Calculated properties

Crystal & Space group & Case & Functional & Lattice thermal conductivity along c at 300 K by the Boltzmann equation in r2SCAN [W/(m K)] \\
\hline
ordered Ga$_{0.5}$Al$_{1.5}$O$_3$ & R3 & temperature: 300, grain: 20 & r2SCAN & 19.56 \\
NaAlAs4 & Pnma & temperature: 300 & r2SCAN+rVV10 & 0.87 \\
K6Mg3As4S13 & R3c & temperature: 300 & r2SCAN & 0.49 \\
Zn$_3$GeP$_2$Se$_2$ & P$\bar{4}$m2 & temperature: 300 & r2SCAN+rVV10 & 12.84 \\
chalcopyrite ZnSnN2 & I-42d & temperature: 300 & r2SCAN+rVV10 & 54.79 \\
HgSe$_3$ & C2 & temperature: 300 & r2SCAN+rVV10 & 1.05 \\
Hg$_4$K$_3$RbSb$_4$Te$_{10}$Se$_2$ & Pm & temperature: 300 & r2SCAN & 0.24 \\
NiAs-type magnesium selenide & P6$_3$/mmc & temperature: 300 & r2SCAN & 6.11 \\